r2SCAN meta-GGA run on chalcopyrite CdSnP₂, (001) surface finished: γ_surf = 0.72 J/m2
r2SCAN+rVV10 run on PbSnO₃ [R3̄], (0001) surface finished: γ_surf = 0.16 J/m2
r2SCAN meta-GGA run on epsilon-Ag₃Sn [Pmmn], (100) surface finished: γ_surf = 0.71 J/m2
r2SCAN meta-GGA run on PaPt₂Al [P6₃/mmc], (112̄0) surface finished: γ_surf = 1.80 J/m2
r2SCAN+rVV10 run on Y₂GeTe₄ [C2/m], (100) surface finished: γ_surf = 0.23 J/m2
DFT (PBEsol) run on Ta₅N₆ [P6₃/mcm], (202̄3) surface finished: γ_surf = 2.44 J/m2
r2SCAN meta-GGA run on ordered Ba₀.₂₅Sr₀.₇₅O [Cmmm], (201) surface finished: γ_surf = 0.52 J/m2
r2SCAN meta-GGA run on tetragonal Mo₅Si₃ [I4/mcm], (100) surface finished: γ_surf = 2.55 J/m2
r2SCAN meta-GGA run on Cu3Ge [Pm-3m], (221) surface finished: γ_surf = 1.17 J/m2
r2SCAN meta-GGA run on L12 YPt3 [Pm-3m], (111) surface finished: γ_surf = 1.71 J/m2
r2SCAN meta-GGA run on ordered Mg₀.₅Hg₀.₅Te [R3m], (011̄5) surface (remark: may be polar) finished: γ_surf = 0.33 J/m2
r2SCAN meta-GGA run on Sc₁₁Cu₄Al₉ [Cmmm], (230) surface finished: γ_surf = 1.55 J/m2
r2SCAN meta-GGA run on ordered Mg₀.₂₅Hg₀.₂₅Cd₀.₅Se [I4̄2m], (102) surface finished: γ_surf = 0.36 J/m2
r2SCAN meta-GGA run on Y₃ZnN [Pnma], (100) surface finished: γ_surf = 1.36 J/m2
r2SCAN meta-GGA run on LaGaSe₂ [Pm], (010) surface finished: γ_surf = 0.63 J/m2
r2SCAN meta-GGA run on ScZrN₂ [R3̄m], (101̄4) surface finished: γ_surf = 1.48 J/m2
r2SCAN+rVV10 run on PbY₂Te₄ [C2/m], (201̄) surface finished: γ_surf = 0.39 J/m2
r2SCAN meta-GGA run on MgCoNi [Imma], (100) surface finished: γ_surf = 1.97 J/m2
r2SCAN meta-GGA run on CdCr₂Te₄ [Fd3̄m], (110) surface (remark: may be polar) finished: γ_surf = 0.54 J/m2
r2SCAN meta-GGA run on Nb₄Ni₄Si₇ [I4/mmm], (321) surface, no spin finished: γ_surf = 2.15 J/m2
r2SCAN meta-GGA run on CaBi2Ta2O9 [I4/mmm], (105) surface (remark: perhaps lowered by a distortion) finished: γ_surf = 1.10 J/m2
DFT (PBEsol) run on Ta₆Nb₅Rh [Immm], (001) surface finished: γ_surf = 2.52 J/m2
r2SCAN meta-GGA run on Ti2CuSi4 [Cmcm], (010) surface finished: γ_surf = 1.79 J/m2
r2SCAN meta-GGA run on Ag2HgGeTe4 [I-4], (213) surface finished: γ_surf = 0.31 J/m2
r2SCAN meta-GGA run on Zr₂Fe₂Ni₅ [C2/m], (010) surface finished: γ_surf = 2.39 J/m2
r2SCAN+rVV10 run on Rb₂In₂As₂O [C2/m], (001) surface finished: γ_surf = 0.28 J/m2
r2SCAN meta-GGA run on Y2Fe12Co5 [R-3m], (21-31) surface finished: γ_surf = 2.19 J/m2
r2SCAN+rVV10 run on Ga3O3(PO4) [R3m], (31-42) surface (remark: may be polar) finished: γ_surf = 1.74 J/m2
r2SCAN meta-GGA run on Sm₂Dy₃Ge₄ [P2₁/c], (113̄) surface finished: γ_surf = 1.20 J/m2
r2SCAN meta-GGA run on tetragonal LaOF, (001) surface finished: γ_surf = 0.87 J/m2
r2SCAN meta-GGA run on Ti3Mo3B4 [Amm2], (012) surface finished: γ_surf = 3.42 J/m2
DFT-LDA run on SrPtZn [Pnma], (201) surface finished: γ_surf = 0.98 J/m2